Relaxed structures from a DFT study of the reaction CO2* → CO* + O* on Al/Co-terminated CoAl(110) precovered with 6.6 CO per nm²

They can include metastable forms and reference structures, such as a clean host or a free molecule. Learned potentials proposed many of the starting structures, and made any amorphous part.

A slab (Al32C6Co32O6), relaxed in rev-vdW-DF2 with the first 32 atoms held:
76
Lattice="9.8332 0 0 -3.2777 9.2708 0 0 0 22.5" pbc="T T F"
Al 0 0 6
Co 2.458 0 6
Al 4.917 0 6
Co 7.375 0 6
Co -0.819 2.318 6
Al 1.639 2.318 6
Co 4.097 2.318 6
Al 6.555 2.318 6
Al -1.639 4.635 6
Co 0.819 4.635 6
Al 3.278 4.635 6
Co 5.736 4.635 6
Co -2.458 6.953 6
Al 0 6.953 6
Co 2.458 6.953 6
Al 4.917 6.953 6
Co 0.819 1.159 8.007
Al 3.278 1.159 8.007
Co 5.736 1.159 8.007
Al 8.194 1.159 8.007
Al 0 3.477 8.007
Co 2.458 3.477 8.007
Al 4.917 3.477 8.007
Co 7.375 3.477 8.007
Co -0.819 5.794 8.007
Al 1.639 5.794 8.007
Co 4.097 5.794 8.007
Al 6.555 5.794 8.007
Al -1.639 8.112 8.007
Co 0.819 8.112 8.007
Al 3.278 8.112 8.007
Co 5.736 8.112 8.007
Al 4.909 0.006 10.012
Co 7.341 0.013 10.01
Co -0.816 2.306 10.022
Al 1.639 2.318 10.012
Co 4.094 2.329 10.022
Al 6.555 2.318 10.007
Al -1.631 4.63 10.012
Co 0.83 4.637 10.023
Co 5.77 4.622 10.01
Al 3.292 4.656 10.007
Co -2.436 6.927 10.009
Al 0 6.953 10.007
Co 2.436 6.98 10.009
Al 4.917 6.953 9.999
Co -0.831 9.269 10.023
Al 6.541 9.251 10.007
Co 4.119 5.828 11.923
Co 5.714 8.079 11.923
Al 8.183 1.112 12.036
Al 3.253 1.173 12.019
Al 0.024 3.463 12.019
Al 4.927 3.523 12.036
Al 1.675 5.817 12.037
Al -1.675 8.09 12.038
Co 0.798 1.131 12.071
Co 5.709 1.179 12.06
Co 2.479 3.504 12.071
Co 7.401 3.457 12.06
Co -0.801 5.78 12.06
Al 6.53 5.81 12.129
Co 0.801 8.126 12.06
Al 3.303 8.097 12.129
C 0.692 0.981 13.802
C 5.563 1.299 13.799
C 7.546 3.339 13.799
C 2.585 3.654 13.802
C -0.757 5.744 13.807
C 0.759 8.162 13.807
O 5.447 1.398 14.947
O 7.661 3.241 14.947
O 0.637 0.901 14.958
O 2.639 3.733 14.958
O -0.727 5.719 14.964
O 0.731 8.186 14.964
